DFT results

1. Zn7MgO8 (space group #156), +1.5% biaxial strain in the (0001) plane: rigid-ion Morse (force field) E_strain 2.663 meV/atom, mean in-plane normal stress in the tension-positive convention 2.318 GPa
2. ZrLaBa2O6 (space group #12), -1.6% uniaxial strain along [010]: MACE-MPA-0 (machine-learned potential) E_strain 1.406 meV/atom, applied uniaxial stress (σ > 0 for tension) -1.617 GPa
3. c-BP, -1% biaxial strain in the (110) plane: GFN1-xTB (tight binding) E_strain 3.003 meV/atom, mean in-plane normal stress in the tension-positive convention -4.107 GPa
4. Co9TiTa2 (space group #164), -3% biaxial strain in the (0001) plane: PET-MAD-S 1.6 (machine-learned potential) E_strain 37.78 meV/atom, mean in-plane normal stress in the tension-positive convention -18.83 GPa